Task: estimate the rev-vdW-DF2 result for TiCl4 adsorbed on the bare (110) facet of Nb (coverage 0.81 × 10¹⁴ cm⁻², molecular state).
Answer: shortest bond from adsorbate Ti to surface Nb 2.61 Å